According to LDA, Bi substituting for vanadium (Bi_V) in vanadium sulfide (VS2) in P63mc, No. 186 (1 of 8 replaced) has an electronic density of states near the Fermi level (within about 0.4 eV) of 0.676 states/eV per atom, a degree of spin polarisation around EF of 20.23 %, a total spin moment ms of the cell of 3.97 μB and a highest spin moment of any atom of 0.992 μB. At the HSE06 level, neutral vanadium on the Cu site in intermetallic V6RhCu in Pm-3, No. 200 (32-atom simulation cell) shows an electronic density of states near the Fermi level (within about 0.4 eV) of 0.652 states/eV per atom. According to PBEsol, Bi substituting for vanadium (Bi_V) in Cr3Si-type V3Ni (1 of 24 replaced) has an electronic density of states near the Fermi level (within about 0.4 eV) of 1.248 states/eV per atom. At the r2SCAN level, intermetallic ZrTi4Ir in C2/m, No. 12 shows an electronic density of states near the Fermi level (within about 0.4 eV) of 1.030 states/eV per atom.